DFT results

At the r2SCAN level, CmB₃O₆ in C2/c shows an occupation number n_6d per Cm atom of 1.1, a centroid of the occupied Cm 6d PDOS (VBM set to zero) of -3.61 eV, an occupation number n_5f per Cm atom of 7.1, a centroid of the occupied Cm 5f PDOS (VBM set to zero) of -0.70 eV, a number of electrons in occupied 2p states per B atom of 1.1 and a normalized first moment of the occupied B 2p projected density of states about the VBM of -5.90 eV.
At the r2SCAN level, RbCa₂ReN₄ in Pmn2₁ shows a number of electrons in occupied 4p states per Rb atom of 6.0, a normalized first moment of the occupied Rb 4p projected density of states about the VBM of -10.32 eV, a number of electrons in occupied 5d states per Re atom of 4.3, a normalized first moment of the occupied Re 5d projected density of states about the VBM of -3.77 eV, a number of electrons in occupied 2p states per N atom of 4.4 and a normalized first moment of the occupied N 2p projected density of states about the VBM of -1.77 eV.
At the r2SCAN+rVV10 level, C₁₆H₁₈O₂ in Fdd2 shows a number of electrons in occupied 2p states per C atom of 2.9, a normalized first moment of the occupied C 2p projected density of states about the VBM of -4.99 eV, a number of electrons in occupied 1s states per H atom of 0.7, a normalized first moment of the occupied H 1s projected density of states about the VBM of -5.51 eV, a number of electrons in occupied 2p states per O atom of 4.2 and a normalized first moment of the occupied O 2p projected density of states about the VBM of -4.63 eV.
According to r2SCAN, NbRh₄Zn₃ in P4/mmm has a number of electrons in occupied 4d states per Nb atom of 4.1, a band center ε_4d − E_F of occupied Nb states of -3.49 eV, a number of electrons in occupied 4d states per Rh atom of 8.6, a band center ε_4d − E_F of occupied Rh states of -2.65 eV, a number of electrons in occupied 3d states per Zn atom of 10 and a band center ε_3d − E_F of occupied Zn states of -7.09 eV.
According to r2SCAN, rhombohedral Gd₂Fe₁₇ in R3̄m has a number of electrons in occupied 5d states per Gd atom of 2.6, a band center ε_5d − E_F of occupied Gd states of -2.21 eV, a number of electrons in occupied 4f states per Gd atom of 7.0, a band center ε_4f − E_F of occupied Gd states of -4.60 eV, a number of electrons in occupied 3d states per Fe atom of 6.7 and a band center ε_3d − E_F of occupied Fe states of -2.45 eV.
At the r2SCAN level, La₃Ag₄Ga₂ in C2/m shows a number of electrons in occupied 4s states per Ga atom of 1.3, a band center ε_4s − E_F of occupied Ga states of -6.21 eV, a number of electrons in occupied 4p states per Ga atom of 2.4 and a band center ε_4p − E_F of occupied Ga states of -1.69 eV.
According to r2SCAN, NiCu₃ in Pnma has a number of electrons in occupied 3d states per Ni atom of 9.0, a band center ε_3d − E_F of occupied Ni states of -1.50 eV, a number of electrons in occupied 3d states per Cu atom of 9.8 and a band center ε_3d − E_F of occupied Cu states of -3.02 eV.
According to r2SCAN+U, Ca₂EuCu₂O₄Cl₂ in I4/mmm has a number of electrons in occupied 2p states per O atom of 5.1, a band center ε_2p − E_F of occupied O states of -3.98 eV, a number of electrons in occupied 3p states per Cl atom of 5.7 and a band center ε_3p − E_F of occupied Cl states of -4.56 eV.